Calculated properties

At the HSE06 level, Co_Zr in Mg4 N4 Zr1 (P1̄) shows a (0/+) CTL above the VBM of 0.61 eV, a (0/+) CTL below the CBM of 1.80 eV, a (−/0) CTL above the VBM of 1.10 eV, a (−/0) CTL below the CBM of 1.31 eV, a (2−/−) CTL above the VBM of 2.25 eV and a (2−/−) CTL below the CBM of 0.16 eV. At the r2SCAN with HSE06 band edges level, Cl_O in alumotantite (AlTaO₄) (on the 8d position, fractional coordinates 0.23, 0.19, 0.08) (remark: further charges may be stable) shows a no-phonon line energy for hole trapping by the defect in charge state 0 of 4.42 eV, a reorganisation energy λ for hole capture by a centre of charge 0 of 0.82 eV, a mean phonon energy ħω for hole capture at q = 0 of 88 meV, a Huang–Rhys factor (lower bound) for hole capture in the 0 charge state of 9.2, a classical activation energy for non-radiative capture of a hole by the defect with charge 0 of 3.97 eV and an emission maximum assuming radiative hole capture by a center of charge 0 of 3.60 eV.